Calculations on a Zn atom (neighbours O at 1.91, 2.00 and 2.03 Å; nearest metal Zn at 2.90 Å; 2.0 Å from the defect) at an O vacancy (charge +1; the missing O was bonded to 2 Ga and 2 Zn; nearest metals Ga at 1.8 Å, Zn at 2.0 Å, Zn at 2.3 Å, Ga at 2.4 Å and Ga at 3.6 Å) in a-InGaZnO4 model prepared by cooling at 3 K/ps with LAK on r²SCAN geometries (remark: not checked against measurements; a learned potential made the glass; the isotropic part lacks core polarization; this form is never the stable one in HSE06) yield an isotropic HFCC of ⁶⁷Zn of 67.2 MHz, a ⁶⁷Zn hyperfine tensor eigenvalue closest to zero of 57.5 MHz, an intermediate-magnitude principal value of the ⁶⁷Zn hyperfine tensor of 62.5 MHz and a ⁶⁷Zn hyperfine tensor eigenvalue of greatest magnitude of 81.6 MHz.